DFT results

CH₂ on the (100) surface of iridium by rev-vdW-DF2 -> shortest C–Ir bond length between adsorbate and surface 2.08 Å, C-H bond length of the adsorbed species 1.10 Å
atomic silicon (one atom) on free-standing pristine ML 1H-WS₂ by HSE06-D3(BJ) on r2SCAN+rVV10 geometries (remark: r2SCAN+rVV10 missed the one such barrier measured; bonds of the sheet break open; the atom probably desorbs more easily than it passes; assumes that the spin changes freely; partly strain, at r2SCAN+rVV10's lattice constant) -> barrier to cross the sheet from the site where it first adsorbs 2.91 eV